DFT results

Formula; Space group; Case; Theory; Remark; Result
clean Cu(111); -; "C atom (bonded to 3 H and C; 3.4 Å above the adsorbate-free surface's top heavy atom; one of 2 alike) of intact adsorbed AlEt3, coverage 1.14 per nm²"; PBEsol ΔSCF on r2SCAN+rVV10 geometries; not checked against measurements; core-level C 1s binding-energy shift (relative to C bonded to 3 H and C in gaseous AlEt3, after adding the adsorbate-free surface's work function) -1.34 eV
the first transition state in the aqueous cleavage of the Si-O bond of Si(CH3)2(CH2OC(O)(C(CH3)(=CH2)))-OCH2CH3 by acid hydrolysis with H3O⁺; -; "3 further explicit waters, etchant at 1 mol/L, associative path; at this point: Si-O forms and H transfer"; ωB97M-V/SMD//B3LYP-D4; -; "Si-O Wiberg bond order (bond to the leaving group) 0.49; intrinsic atomic orbital charge on the central Si 1.50 e; intrinsic atomic orbital charge on the leaving O -0.57 e; Si-O Wiberg bond order (forming bond) 0.15"
surface reaction HfCl3_ads → HfCl2_ads + Cl_ads on HfN(100), Hf/N termination; -; -; optB88-vdW//rev-vdW-DF2; "this method puts whole depositions too far uphill; the program warned about an electronic state"; reaction energy (each species adsorbed separately) -0.18 eV
rearranged form of bare C54-TiSi2(001), after adsorbing 23.0 H per nm²; -; 1.57 nm² cell; r2SCAN+rVV10; a rebuilt layer, which a real surface needn't reach; "mean Bader charge before the modification (surface Si bonded to 3 H of the added atoms) -0.59 e; mean Bader charge after the modification (surface Si bonded to 3 H of the added atoms) 1.49 e; mean length of the intact back bonds to Si, Ti before the modification (surface Si bonded to 3 H of the added atoms) 2.578 Å; mean length of the intact back bonds to Si, Ti after the modification (surface Si bonded to 3 H of the added atoms) 2.702 Å"
gaseous BClBr2; -; name: dibromochloroborane; r2SCAN-D4//ωB97X-D3(BJ); this method's mean absolute error is over its lab check's limit; vertical ionization energy 10.27 eV
gas-phase ligand exchange Mo(CH2CHCH2)Cp(CO)2 + BH3 → MoHCp(CO)2 + BH2CH2CHCH2; -; -; ωB97M-V//ωB97X-D3(BJ); not checked against measurements; "reaction enthalpy at 298 K 124.1 kJ/mol; Gibbs energy of reaction at 100 °C and 1 bar 103.8 kJ/mol; Gibbs energy of reaction at 200 °C and 1 bar 98.3 kJ/mol; Gibbs energy of reaction at 300 °C and 1 bar 92.8 kJ/mol; Gibbs energy of reaction at 400 °C and 1 bar 87.3 kJ/mol"
transformation of H2O2 plus GeHF(SiH3)2 into H2O plus GeF(OH)(SiH3)2 under aqueous conditions; -; undissociated molecules at 1 mol/L in pure water, no explicit solvent; DLPNO-CCSD(T)/CBS//B3LYP-D4 plus ωB97M-V/SMD solvation; checked against only a few measurements; Gibbs energy of reaction at 25 °C -382.2 kJ/mol
reaction BH2(CF3)(g) + e⁻ → BH2⁻(g) + CF3(g); -; -; CCSD(T)//ωB97X-D3(BJ); "not checked against measurements; a ground state's spin is unsure"; thermochemical threshold energy at 0 K 4.16 eV
N on O's site in amorphous In-Ga-Zn oxide (In:Ga:Zn = 1:1:2); -; at an O site originally bonded to Ga at 1.92 Å, Zn at 1.94 Å, Zn at 2.03 Å, In at 2.20 Å; HSE06; "a learned potential made the glass; not checked against measurements, and a related check on crystals missed; a single hole may be bound too weakly; one site in one model"; "transition level below conduction band (+1/0) 0.94 eV; transition level below conduction band (0/-1) 1.08 eV; transition level above valence band (+1/0) 1.53 eV; transition level above valence band (0/-1) 1.39 eV"
Σ5 (001) twist grain boundary in diamond-cubic Ge; -; -; r²SCAN; -; radius of the largest interstitial hole, to the nearest nucleus 3.23 Å
MgCl2(10-14); -; reaction Mg(OCH3)2* → Mg vacancy + Mg(OCH3)2(g) at a top Mg atom (originally bonded to 5 Cl), 1.56 nm² cell; r2SCAN+rVV10; not checked against measurements; desorption energy of the etch product 4.67 eV
SiC; P6_3mc, #186; one Bi atom replacing one Si atom at the (5,3)-type triple Shockley SF on (0001), 4H polytype, Zhdanov numbers counted towards the Si face, charge +1, relative to its hexagonal site in the bulk on the polar fault's lower-energy side; HSE06 on r2SCAN geometries (VASP); "not checked against measurements; uncertain by about 0.01 eV from the potential step across the fault"; "site energy (0.9 Å from the fault's middle towards the anion face, in cubic stacking) 0.204 eV; site energy (1.6 Å from the fault's middle towards the cation face, in hexagonal stacking) 0.194 eV; site energy (3.5 Å from the fault's middle towards the anion face, in cubic stacking) 0.127 eV"
hydroxyl-covered monoclinic HfO2(001) with a bridging OH density of 7.6 × 10¹⁴ cm⁻²; -; "Mo atom (in ClMoO2; bonded to 2 O and Cl, and to 3 O of the surface) of the adsorbed product of the step O-H* + MoO2Cl2 → O-MoO2Cl* + HCl, coverage 0.95 per nm²"; HSE06 ΔSCF on r2SCAN+rVV10 geometries; "its lab check passed, but had no case like this; its calibration, in a metal, may not carry over; the product may have lower forms; less sure, as electrons probably drifted into a level that the hole pulls down; functionals disagree widely; less sure for a transition metal in a compound"; core-level Mo 3d5/2 binding energy (from the vacuum level of the adsorbate-free surface, calibrated to one measured line) 238.41 eV
gas-phase reaction SnBr3 → SnBr2 + Br; -; -; PBE0-D3(BJ); -; "bond dissociation enthalpy at 298 K 150.4 kJ/mol; reaction entropy at 298 K and 1 bar 125 J/(mol K)"
amorphous phase of In-Ga-Zn-O with 1:1:4 cation stoichiometry; -; "O atom (bonded to 1 In and 3 Zn; 3.12 Å from the defect) at an O vacancy (charge 0; the missing O was bonded to 4 Zn; nearest metals Zn at 1.7 Å, Zn at 1.8 Å, Zn at 2.0 Å, Zn at 2.1 Å and Zn at 2.8 Å)"; HSE06 on r2SCAN geometries; "such values missed their lab check; a learned potential made the glass"; quadrupole coupling C_Q of ¹⁷O -3.10 MHz
Rh; Fm-3m, #225; substitutional tungsten impurity; RPBE + defect scattering theory; -; residual resistivity in the dilute limit 2.19 μΩ cm per at.%
the gas-phase dissociative ionization e⁻ + Ga(O)H → GaO + H⁺ + 2 e⁻; -; -; r2SCAN-D4//ωB97X-D3(BJ); not checked against measurements; thermochemical threshold energy at 0 K 16.54 eV
amorphous SiO2 surface bearing 4.1 OH groups per nm²; -; "tetrakis(dimethylamido)hafnium adsorbed on a full inhibitor layer of (3-aminopropyl)triethoxysilane (bound by APTES + H* → SiC7H18NO2* + C2H6O; 1.4 per nm²), 1.45 nm² cell, gas at 10 Pa"; transition-state theory on rev-vdW-DF2//r2SCAN+rVV10; "not checked against measurements; one patch of a glass that a learned potential made; the slab has a lower form; with estimated vibrations"; log10 of the equilibrium fractional coverage by the intact molecule, ignoring reactions (250 °C) -10.4
gas-phase dissociative electron attachment e⁻ + Ta(OMe)5 → Ta(OMe)4 + OCH3⁻; -; -; ωB97M-V//ωB97X-D3(BJ); not checked against measurements; thermochemical threshold energy at 0 K 2.93 eV
the reaction Al(CH3)2Cl* → Al(CH3)Cl* + CH3* on Al/Ni-terminated NiAl(110) precovered with 12.8 Al per nm²; -; 0.94 nm² cell; harmonic transition-state theory on RPBE//rev-vdW-DF2; may be too fast, as any rise to the separated fragments isn't counted; "log10 of the forward rate constant in s⁻¹ (200 °C) 11.4; log10 of the forward rate constant in s⁻¹ (300 °C) 11.6; log10 of the forward rate constant in s⁻¹ (400 °C) 11.7; log10 of the reaction probability per collision from the gas (300 °C) -2.1"
Zr2Si (zirconium silicide); I4/mcm, #140; native zirconium interstitial, in an open site, not as a dumbbell, lowest such form found; RPBE + dilute-defect thermodynamics with r2SCAN vibrations; not checked against measurements; "log10 of the equilibrium concentration per lattice site at 400 °C (stoichiometric crystal) -42.0; log10 of the equilibrium concentration per lattice site at 400 °C (0.2 at.% excess Si) -46.7; log10 of the equilibrium concentration per lattice site at 400 °C (0.2 at.% excess Zr) -35.8"
aqueous oxidation of the Ge-Ge bond of GeH(GeH3)(SiH3)-GeH3 (a cluster model of SiGe) by peracetic acid; -; 3 further explicit waters, etchant at 1 mol/L, one-step oxidation; B3LYP-D4/C-PCM; "this method missed its lab check; B3LYP-D4 and ωB97M-V disagree, so the saddle may be misplaced; ωB97M-V's barriers for Ge and SiGe are far above those from measured etch rates"; Gibbs energy rise at 25 °C (between the two points that set ωB97M-V's barrier) 122.8 kJ/mol
Si(100)-(2×1):Cl with one Cl per dimer atom; -; Mo(CO)6 adsorbed, 1.18 nm² cell, gas at 10 Pa; transition-state theory on r2SCAN+rVV10; not checked against measurements; log10 of the equilibrium fractional coverage by the intact molecule, ignoring reactions (250 °C) -10.1
tetragonal HfO2:Ge (P42/nmc, Ge at 18.8% of cations); -; stress-free, one quasi-random Hf26Ge6O64 cell; PBEsol; "not checked against measurements; the tetragonal cell is distorted, and is tetragonal only on average"; calculated band gap (counting any defect levels) 3.54 eV